HISS gives a (010) slab of Al2CoSi2 [C2/m] (5.5 Å thick) a theoretical electronic band gap of 0.00 eV.
HSE gives a (110) slab of Zr5Sc4 [I4/mmm] (13.5 Å thick) an electronic DOS in a window of about ±0.2 eV centered on the Fermi energy of 0.953 states/eV per atom.
r2SCAN+D3(BJ)-ATM+SOC predicts that a (110) slab of AuBa2P [Fm-3m] (16.5 Å thick) has a surface energy per unit area of 0.66 J/m^2.
LDA gives a (10-10) slab of ZrMgSb2 [P-3m1] (7.1 Å thick) an electronic DOS in a window of about ±0.2 eV centered on the Fermi energy of 0.394 states/eV per atom.
rev-vdW-DF2 predicts that a neutral sulfur-on-tellurium antisite defect (S_Te) (site 1 of 3) in ordered W0.25Mo0.75S0.5Te1.5 [Pmm2] (24 atoms per supercell, pure elements as reference) has an E_form of -1.19 eV.
r2SCAN-L gives substitutional bismuth on the niobium site (Bi_Nb) in ReNbS4 [P-1] (1 in every 6 substituted) an electronic DOS in a window of about ±0.4 eV centered on the Fermi energy of 0.310 states/eV per atom.
HSE gives a (010) slab of orthorhombic-I ZrO2 (10.0 Å thick) a CBM depth below vacuum of 2.98 eV. Experimentally, ZrO2 (phase not stated) has an electron affinity of 2.5 eV.
HSE predicts that ordered In0.25Ga0.75P0.25As0.75 [P1] has a theoretical width of the largest electronic gap close to EF of 0.987 eV and a theoretical energy of the lowest unoccupied state relative to the highest occupied state of 0.987 eV.
B3LYP gives ordered In7.5Ga4.5Te6Se5As [Cm] (distant dopant pair) (remark: doubtful: the moment doesn't fit the electron count, so bands are partly filled on this k-mesh) a theoretical energy of the lowest unoccupied state relative to the highest occupied state of 0.000 eV, a net magnetic moment of the simulation cell (spin only) of 1.5 Bohr magnetons and a largest atomic spin magnetic moment of 0.186 Bohr magnetons.
r²SCAN predicts that substitutional indium on the zinc site (In_Zn) in Zn4Zr3Se [I4/mcm] (1 in every 16 substituted) has a cell length a of 7.427 Å, a lattice parameter c of 10.34 Å, a mean distance between the dopant and its 3 nearest neighbours of 2.612 Å and a relative change in mean atomic volume of 1.511 %.
AM05 gives substitutional bismuth on the selenium site (Bi_Se) (next to 1 Sn and 2 Ta) in a sheet of SnTaSSe3 (doped with 8.33% bismuth) an electronic DOS in a window of about ±0.4 eV centered on the Fermi energy of 0.224 states/eV per atom.
r2SCAN+D3(BJ) gives AgGaP2Se5S [P1] a strong-absorption edge at α = 10 × 10⁴ cm⁻¹ of 2.413 eV, a R at 589 nm of 29.52 %, a RI at 589 nm of 3.363, an extinction coefficient at 589 nm of 0.227, a RI at 193 nm of 2.460 and an extinction coefficient at 193 nm of 1.819.
LDA gives a (100) slab of NiCaSi3 [I4mm] (8.1 Å thick) (remark: doubtful: it includes the strain energy of another functional's geometry) a surface energy per unit area of 1.34 J/m^2.
GGA-PBEsol predicts that substitutional tellurium on the tin site (Te_Sn) in pyrite-type SnO2 [Pa-3] (1 in every 8 substituted) has a substitution energy of 2.55 eV.
HSE gives Pd3Tl2Se2 [R-3m] an electronic DOS in a window of about ±0.4 eV centered on the Fermi energy of 0.410 states/eV per atom, a Voigt–Reuss–Hill shear modulus of 12.74 GPa, a Young's modulus E in the Hill approximation of 35.28 GPa, a c11 of 76.97 GPa, a c12 of 60.15 GPa and a c13 of 34.10 GPa.
HSE predicts that Ir6RuV [P4/mmm] has an electronic DOS in a window of about ±0.4 eV centered on the Fermi energy of 0.640 states/eV per atom.